With r2SCAN, we obtain for Y4ZnN3 (space group #194) a density of states within about 0.4 eV of the Fermi level of 0.394 states/eV per atom.